First-principles data

Calculations on CuBSSe [#9] (biaxially strained by -0.8% in the (100) plane) with PET-OMAD-S (machine-learned potential) yield an E(ε) − E(0) of 1.407 meV/atom and a direction-averaged in-plane stress σ_ip (positive for tension) of -1.844 GPa.